First-principles data

When the Mössbauer signal from 193Ir nuclei in IrSeCl in P3m1 is calculated with r2SCAN+rVV10, the quadrupole splitting (Ir) is -0.10 mm/s, the field gradient Vzz (Ir) is -0.65 ×10²¹ V/m² and the field gradient's asymmetry (Ir) is 0.00.

When Ca2IrGa12 in P4/mmm is calculated with r²SCAN, the field gradient Vzz (Ir) is -2.73 ×10²¹ V/m² and the field gradient's asymmetry (Ir) is 0.00.

When ScZrPt4Si2 in Amm2 is calculated with r²SCAN, the field gradient's asymmetry (Zr) is 0.22.

When Cs2NbAt2Br4 in I4/mmm is calculated with r2SCAN+rVV10, the mean Bader basin volume (Cs) is 38.7 Å³, the mean Bader basin volume (Nb) is 14.3 Å³, the mean Bader basin volume (At) is 49.8 Å³ and the mean Bader basin volume (Br) is 38.2 Å³.

We ran HSE06 + SOC on Ba6Te5Se in C2/m and found that its undoped carriers of each sign (900 K) is 2.3e+14 per cm³.

We ran r²SCAN on the Mössbauer signal from 197Au nuclei in NbAuZnGa in Pmmm and found that its quadrupole splitting (Au) is 3.00 mm/s, its field gradient Vzz (Au) is 28.2 ×10²¹ V/m² and its field gradient's asymmetry (Au) is 0.17.

When interstitial B in Li3BN2 in P21/c (in the growth that favours it most) is calculated with r2SCAN with HSE06 band edges (remark: further charges may be stable), the formation energy with Fermi level at valence band top (charge -3) is 15.24 eV.

We ran r²SCAN on GeO2 in I-4m2 (at 600 K) and found that its four phonon percent of heat carrying phonons scattering is 17 and its tunnelling percent of conductivity is 7.

We ran HSE06 on K3Na2AlF9 in P-3m1 and found that its sizes of the largest moments within atomic spheres (F) is 0.35 μB.

We ran r²SCAN on Ca3Ni6Si2 in Im-3m and found that its volume is 15.3 Å³ per atom.

We ran HSE06 on an Ag substitutional on Ta in non-crystalline TaO (atomic ratio Ta:O = 28.6:71.4) (site average) (remark: this method failed its lab check; a learned potential made the glass) and found that its transition level above valence band (-1/-3) is 2.14 eV, its transition level below conduction band (-1/-3) is 2.74 eV, its transition level above valence band (-2/-4) is 2.29 eV, its transition level below conduction band (-2/-4) is 2.59 eV, its transition level above valence band (-1/-4) is 2.25 eV and its transition level below conduction band (-1/-4) is 2.63 eV.

We ran r²SCAN on weberite-type Y3TaO7 in C222_1 and found that its electron polaron mass is 3.8 m_e.

We ran r²SCAN on EuSi2 on BP(001) and found that its interface energy is 0.39 J/m².

When Sr2Al2SiO7 in P2_1 is calculated with r²SCAN (remark: signs depend on the cell's orientation), the Pockels coefficient (r63) is -0.08 pm/V.